First-principles data

According to r²SCAN, N on C's site with added H near the interface of nitrided SiO2 on the polar faces of 4H-SiC (1.4 Å into 4H-SiC from interface 1, Si face (0001) of 4H-SiC against nitrided SiO2) (remark: one site in one model; its depth differs with its charge; the same calculation in HSE06 missed its lab check) has a thermodynamic transition level ε(+2/0) relative to the 4H-SiC valence band maximum of 1.71 eV.
According to HISS, interstitial oxygen near the 4H-SiC(0001)/Al2O3 interface (5.0 Å from interface 2 into the 4H-SiC, C-face (000-1) 4H-SiC in contact with Al2O3, 1×C + 2×Si bonds for Q = +2, 3×Si bonds for Q = -2) (remark: one site in one model; the same calculation in HSE06 missed its lab check) has a thermodynamic transition level ε(+1/0) relative to the 4H-SiC valence band maximum of 0.52 eV.